Q: What does DFT (r2SCAN) give for Pd transport along the coincidence interface of Cu(111) with Ru(0001) (surface cell ratio 13:12, misorientation 16.1°, Ru strain ε1 = -2.7%, ε2 = -2.7%) (remark: this method missed its lab check; an idealized interface)?
A: The segregation energy from its most stable site in bulk Cu (negative if bound) is 0.02 eV.

Q: What does RPBE give for Ta-doped Σ27 (115)[1-10] symmetric tilt grain boundary in fcc Cu (solute coverage 1.0 atoms/nm²) (remark: the same calculation in r2SCAN missed its lab check; may depend on the cell's size)?
A: The segregation energy from its most stable site in bulk Cu (negative if bound) (most stable site) is -0.42 eV.